crystal & space group & system & method & remark & result \\
\hline
amorphous In-Ga-Zn oxide (In:Ga:Zn = 1:3:2) & - & O atom (bonded to 2 Ga and 1 Zn; 2.87 Å from the defect) at an O vacancy (charge 0; the missing O was bonded to 2 Ga and 2 Zn; nearest metals Zn at 1.5 Å, Ga at 1.5 Å, Zn at 2.3 Å, Ga at 2.3 Å and Ga at 3.5 Å) & HSE06 on r²SCAN geometries & such values missed their lab check; a learned potential made the glass & C_Q (e²qQ/h) of ¹⁷O 4.76 MHz \\
SrF2(111) surface & - & reaction Sr(OCH3)2* → Sr vacancy + Sr(OCH3)2(g) at a top Sr atom (originally bonded to 7 F), 1.29 nm² cell & rev-vdW-DF2//r²SCAN+rVV10 & not checked against measurements & desorption energy (E_des) of the etch product 5.91 eV \\
antipolar orthorhombic (Pbca) ZrO2 with S on 1.56% of the anion sites & - & stress-free, Zr32O63S cell & r2SCAN & not checked against measurements & energy relative to the polar orthorhombic Pca2_1 phase -12.5 meV per formula unit \\
GaN & - & Li_{Ga}-Fe_{Ga} complex, charge -1, spin 3, about Cs symmetry, nucleus: Li with 3 N at 1.96 to 2.00 Å, part of the defect, 3.21 Å from the atom with the most spin & DD-PBE0 on HSE06 geometries & a state with opposed spins is lower; not HSE06's ground state & ⁷Li isotropic hyperfine coupling constant -0.05 MHz; lithium-7 axial hyperfine parameter (A∥ − a_iso)/2 -0.66 MHz; ⁷Li quadrupolar coupling constant C_Q -0.34 MHz; ∫(ρ↑ − ρ↓) dV over the atom's Voronoi cell 0.034 electrons \\
Ge(110) with a single hydrogen atom chemisorbed on each first-layer germanium atom & - & etch step (*Ge)(*GeH)2GeH + HCl(g) → (*GeH)2GeHCl + *GeH (HCl breaking the Ge-Ge back bond), 1.36 nm² cell & r²SCAN+rVV10 & - & Ge-Cl distance at the transition state (a bond that the reaction forms) 2.74 Å; Ge-H distance at the transition state (a bond that the reaction forms) 2.10 Å; chlorine–hydrogen separation in the transition state for the bond that breaks 1.38 Å; TS bond distance of the Ge–Ge bond cleaved in the reaction 3.24 Å \\
OCHC(C)CHO adsorbed on the Ir(100) surface & - & - & rev-vdW-DF2 & this method missed its lab check & reaction energy to form it from the gases CH4, H2O and H2 4.51 eV \\
beta-Si3N4 & - & Hf_{Si}-C_{Si} complex, charge -3, spin 1/2, about C1 symmetry, nucleus: Si with 4 N at 1.77 to 1.91 Å and 1 C at 1.93 Å, 1.93 Å from the atom with the most spin & PBEsol on HSE06 geometries & the isotropic part lacks core polarization & A_iso(²⁹Si) 8.84 MHz; anisotropic part b of the silicon-29 hyperfine interaction (where A∥ = a + 2b) 0.95 MHz \\
bare Pt(111) substrate & - & ordered monolayer of the phosphonic acid C6H7O3P (R-PO(OH)2 → RPO3H* + ½ H2, R = phenyl) & BEEF-vdW on rev-vdW-DF2 geometries & not checked against measurements; a small difference, which magnifies errors & ΔE per added molecule (3.75 → 4.28 molecules/nm², ΔE < 0 favorable) 0.6 eV \\
RuAl & #221 & Sb diffusing by the vacancy mechanism, on Al's site, paired with a vacancy of Al & PBEsol on r²SCAN geometries & not checked against measurements; a structure wasn't relaxed in its final electronic state; activation energies built on it missed their lab check & migration energy for three-dimensional diffusion 3.42 eV; highest transition-state energy among the impurity hops, referenced to the ground-state impurity–vacancy complex 3.42 eV \\
amorphous InGaZnO_x (In/Ga/Zn molar ratio 2/3/1) & - & Ga atom (neighbours O at 1.80, 1.85 and 1.93 Å; nearest metal In at 2.99 Å; 1.68 Å from the defect) with the most spin in its sphere at an O vacancy with one H 2.3 Å away (charge 0; as H on metal; the missing O was bonded to 2 In and 1 Ga; the metals nearest to the vacant site are Ga at 1.7 Å, In at 1.8 Å, In at 2.5 Å, Ga at 2.9 Å and Zn at 3.1 Å) & LAK on r²SCAN geometries & a learned potential made the glass; this form is never the stable one in HSE06 & s-channel spin population in the atom's projector augmented-wave sphere 0.048 electrons; n_p↑ − n_p↓ within the atomic PAW sphere 0.064 electrons; atomic d spin population ρ_d within the PAW radius 0.009 electrons \\
4H-SiC & - & Mg_{Si}-B_{C} complex, 4H polytype, charge 0, spin 1/2, on the hexagonal site of Si and the quasi-cubic site of C, about C1 symmetry, nucleus: Si with 4 C at 1.86 to 1.89 Å, 1.86 Å from the atom with the most spin, the higher in isotropic coupling's size of 2 such & HSE06 & this charge is never the stable one; the isotropic part lacks core polarization & A_iso(²⁹Si) 27.5 MHz; anisotropic part b of the silicon-29 hyperfine interaction (where A∥ = a + 2b) -0.98 MHz \\
beta-Ga2O3 & C2/m & Al on Ga's site next to Mg on Ga's site, in its lowest form at each charge & HSEsol & not checked against measurements & lowest principal value of the elastic dipole tensor for q = -1, E_F = E_VBM (positive = expansive) -0.7 eV; middle eigenvalue of the elastic dipole tensor, charge state -1, E_F at the valence band maximum (positive for lattice expansion) -0.3 eV; P_max(q = -1, E_F = E_VBM), largest eigenvalue of the elastic dipole tensor (positive = expansion) 0.1 eV \\
zincblende Si0.5Ge0.5 & - & Sb_{Si}-P_{Ge} complex, an ordered alloy, charge 0, C3v symmetry, local vibrational mode: the only one, 2-fold degenerate & r2SCAN & - & kinetic energy distribution (KED) fraction for the P atom in the defect 0.47; fraction of the mode's kinetic energy on a Si atom 2.26 Å from the defect's P atom (larger fraction of 2 such atoms) 0.17; squared amplitude of the normalised mass-weighted eigenvector on a Si atom 2.26 Å from the defect P, smaller of 2 such values 0.17; kinetic energy fraction of the mode localized on a Si neighbor at 2.27 Å from the defect P 0.17 \\
second transition state in the aqueous cleavage of the Si-N bond of Si(NH2)(OH)2-NH2 (a cluster model of silicon nitride) by two HF & - & 3 further explicit waters, etchant at 1 mol/L, its parts already together, associative path; at this point: 2 H transfers & ωB97M-V/SMD//B3LYP-D4 & - & WBI of the Si–N bond to the leaving group 0.42; IAO partial charge of the central Si 1.88 e; IAO-derived partial atomic charge on the N being displaced -0.77 e \\
galena (PbS) & Fm-3m & Er on Pb's site & DD-RSH-CAM & a further charge may be stable; this method missed its lab check & upper limit of the stable charge-state range 1 e; lowest stable defect charge state 0.00 e \\
a-In-Zn-O (cation ratio In:Zn = 1:2) & - & In atom (bonded to 4 O; to 6 O without the defect; 2.64 Å from the defect) at an O vacancy with two H 4.1 and 4.2 Å away (charge 0; as two H on metals; the missing O was bonded to 4 In; the metals nearest to the vacant site are In at 2.3 Å, In at 2.6 Å, In at 2.6 Å, In at 2.8 Å and Zn at 3.0 Å) & LAK on r²SCAN geometries & such values missed their lab check, which had only other elements; a learned potential made the glass & ¹¹⁵In quadrupolar coupling constant C_Q 239 MHz \\
OH-terminated α-cristobalite SiO2(101) bearing 4.9 single Si–OH groups per square nanometer & - & Al atom (bonded to 3 O, and to O of the surface) of intact adsorbed Al(OEt)3, coverage 0.61 per nm² & HSE06 ΔSCF on r²SCAN+rVV10 geometries & not checked against measurements & core-level Al 2p3/2 binding-energy shift (relative to Al bonded to 3 O in gaseous Al(OEt)3) -0.45 eV \\
H-terminated Si(100)-(2×1) (one H per dimer atom) & - & surface Si atom (bonded to H and 2 Si, and to Cl of the adsorbate; 0.1 Å above the adsorbate-free surface's top heavy atom) beside adsorbed atomic Cl, coverage 0.85 per nm² & r²SCAN ΔSCF on r²SCAN+rVV10 geometries & its lab check passed, but had no case like this; a bond of the surface opens & binding energy E_b of the silicon 2p3/2 level with respect to the vacuum level of the surface without adsorbates (calibrated to one measured line) 105.08 eV; Si 2p3/2 binding energy shift relative to the substrate peak 1.23 eV; initial-state component of the Si 2p3/2 binding energy shift with respect to the substrate line 0.75 eV; Si 2p3/2 core-level shift from the substrate line (final-state part only) 0.48 eV \\
the gas-phase ligand exchange TaBr5 + TiCl4 → TaBr4Cl + TiBrCl3 & - & - & CCSD(T)//ωB97X-D3(BJ) & not checked against measurements & Δ_rH(298 K) -3.7 kJ/mol \\
reaction AlH2(Me-amd)* → AlH(Me-amd)* + H* on Al-terminated NiAl(100) & - & Me-amd: N,N'-dimethylacetamidinate & r²SCAN+rVV10//rev-vdW-DF2 & this method puts whole depositions too far uphill & Δ_rE for separately adsorbed species 0.20 eV \\
monoclinic HfO2 & - & Sc_{Hf}-C_{O} complex, charge +2, spin 1/2, on the O site with 3 Hf at a mean 2.08 Å, about C1 symmetry, nucleus: O with 1 C at 1.42 Å and 3 Hf at 2.20 to 2.56 Å, 1.42 Å from the atom with the most spin & HSE06 & - & ¹⁷O HFC principal value A_ii (lowest in magnitude) 3.27 MHz; oxygen-17 hyperfine interaction tensor eigenvalue with the middle absolute value 6.22 MHz; ¹⁷O principal hyperfine coupling constant (largest in magnitude) -36.4 MHz; core contribution to the ¹⁷O Fermi contact term 9.79 MHz \\
Pca2₁ ZrO2 with 6.25% Sn on the cation sites & - & (001) film at +2% biaxial strain, one quasi-random Zr30Sn2O64 cell, single domain, axis 1 the long one and 3 along the polarization as counted from fluorite & LDA & not checked against measurements & piezoelectric stress constant e33 -2.62 C/m²; piezoelectric stress constant e31 -2.97 C/m²; piezoelectric stress constant e32 -2.24 C/m²; piezoelectric stress constant e15 -0.50 C/m²; piezoelectric stress constant e24 0.54 C/m² \\
Si–Si cleavage step in silicon wet etching by aqueous HF/acetic acid (cluster model SiH2(SiH3)-SiH3) & - & 3 further explicit waters, etchant at 1 mol/L, its parts already together, associative path & LC-ωPBE-D3(BJ)/SMD//B3LYP-D4 & this method missed its lab check & Gibbs free energy of association of the separated reactants into the reactant complex at 25 °C 24.8 kJ/mol \\
shorted capacitor of polar (Pca21) Hf0.5Zr0.5O2 (001) on Ti-ended TiN(111) and under Pd(111) & - & 8 cation planes thick, ordered alloy, rock-salt TiN and fcc Pd strained to fit the film, abrupt single-domain model, polarization counted from cubic fluorite, polarized away from the top interface & RPBE on r²SCAN+rVV10 geometries & the same calculation in HSE06 missed its lab check; the top electrode is strained by up to 5.4%; the film became distorted at an interface & electron barrier height for polarization directed away from the interface 1.92 eV; Φ_n (P pointing toward the interface) 0.36 eV; hole Schottky barrier height with polarization pointing away from the interface 2.17 eV; E_F − E_V at the interface that the polarisation points towards 3.73 eV \\
cleavage of the Ge–Si bond by aqueous OH⁻ in the Ge(SiH3)(OH)2-SiH3 cluster model of SiGe & - & 4 further explicit waters, etchant at 1 mol/L, associative path & ωB97M-V/SMD//B3LYP-D4 & this method missed its lab check; ωB97M-V's barriers for Ge and SiGe are far above those from measured etch rates & Gibbs free energy barrier at 25 °C (largest rise from the reactants or any preceding minimum) 70.6 kJ/mol; log10 of the Eyring rate constant per bond (s⁻¹) at 25 °C and 1 M etchant 0.4; log10 of the dilute-limit bimolecular TST rate constant per bond in M⁻¹ s⁻¹ at 25 °C 0.4 \\
amorphous InGaZnO_x (In/Ga/Zn molar ratio 3/2/1) & - & O atom (neighbours Ga at 1.83 Å (which has 4 O), Zn at 2.06 Å (4 O), In at 2.14 Å (5 O), Zn at 2.16 Å (5 O); 2.58 Å from the defect) at an O vacancy (charge +2; the missing O was bonded to 2 In and 1 Ga; nearest metals In at 2.2 Å, Ga at 2.3 Å, In at 2.6 Å, In at 3.0 Å and Ga at 3.4 Å), 1 eV broadening, energy scale calibrated to ZnO's measured peak & r²SCAN with a full core hole & not checked against measurements; a learned potential made the glass & peak photoabsorption cross section in the single-peaked O K-edge spectrum 1.08 Mb \\
IrSi & #62 & MnP-type structure, axes b < a < c, in tension along [010], other stresses relaxed & RPBE & not checked against measurements; in r2SCAN an instability sets in before the peak & engineering tensile strain at peak stress 25.8 % \\
an extra Mo atom in amorphous Sc2O3 & - & charge 0, mean over cells & r2SCAN & not checked against measurements; a learned potential made the glass; a lower path may be missing & overall barrier to travel 10 Å from the most stable position 2.43 eV \\
a shorted capacitor of polar (Pca21) Hf0.5Zr0.5O2 (111) between Ir(111) electrodes & - & 6 cation planes thick, ordered alloy, fcc Ir strained to fit the film, abrupt single-domain model, polarization counted from cubic fluorite, with 1/2 N added for each outermost cation at its top interface, polarized toward the top interface & PBEsol on r²SCAN+rVV10 geometries & not checked against measurements & electric field in the film perpendicular to the interfaces (positive in the polarisation direction) 0.9 MV/cm \\
VOCl3 + HI → VOCl2I + HCl (gas-phase protonolysis) & - & - & r²SCAN-D4//ωB97X-D3(BJ) & the same calculation in ωB97M-V missed its lab check on transition metals' reaction enthalpies & Δ_rH(298 K) 1.8 kJ/mol \\
Al & #225 & interstitial S at the 60° dislocation with Burgers vector b = 1/2⟨110⟩, Burgers vector 1/2⟨110⟩, line along ⟨110⟩, glide plane (111), one defect per 8.5 Å of line & PBEsol & - & nearest-neighbor distance of S in the bulk 2.22 Å; Lowdin charge of S, bulk -0.02 e \\
NH2 adsorbed on OH-terminated amorphous Ta2O5 (4.7 OH nm⁻²) & - & coverage 0.79 per nm², intact & r²SCAN+rVV10 & not checked against measurements; one small patch, and a learned potential made the glass; the surface is metastable, as it has a lower form; at best metastable, as a reacted form is lower in r2SCAN+rVV10 & ΔE_ads (negative means binding) -0.95 eV \\